Calculated properties

## Hg5S2Se3 (space group Cm, no. 8)
r2SCAN results
average bond length from Hg to its 4 closest atoms: 2.638 Å

## Zn2HgIn3P3S3 (space group Cm, no. 8)
HSE06 results
average bond length from Hg to its 4 closest atoms: 2.621 Å
average bond length from Zn to its 4 closest atoms: 2.417 Å

## Hg3Zn2S5 (space group Cm)
HSE06 results
average bond length from Hg to its 4 closest atoms: 2.555 Å

## Hg2ZnCdS4 (space group Cm, no. 8)
PBEsol results
average bond length from Hg to its 4 closest atoms: 2.544 Å

## MgZn2HgSTe3 (space group Amm2, no. 38)
PBEsol results
average bond length from Hg to its 4 closest atoms: 2.738 Å

## Cd2ZnHg3S3Se3 (space group Cm)
r2SCAN results
average bond length from Hg to its 4 closest atoms: 2.616 Å
average bond length from Zn to its 4 closest atoms: 2.445 Å

## Ag3Cd2HgP3S12 (space group C2, no. 5)
r2SCAN results
average bond length from Hg to its 4 closest atoms: 2.575 Å
average bond length from Cd to its 4 closest atoms: 2.552 Å

## Zn7HgSe2Te4S2 (space group P1, no. 1)
PBEsol results
average bond length from Hg to its 4 closest atoms: 2.657 Å

## Cd2HgTe3 (space group Cmc21, no. 36)
r2SCAN results
average bond length from Hg to its 4 closest atoms: 2.849 Å

## BeZnHg3Te5 (space group P1, no. 1)
HSE06 results
average bond length from Hg to its 4 closest atoms: 2.833 Å

## Zn2Hg2SeTe2S (space group P1)
PBEsol results
average bond length from Hg to its 4 closest atoms: 2.716 Å

## Ba2HgO3 (space group C2/c)
HSE06 results
average bond length from Hg to its 4 closest atoms: 2.251 Å

## Mg2CdHg5Se2Te6 (space group P1, no. 1)
r2SCAN results
average bond length from Hg to its 4 closest atoms: 2.804 Å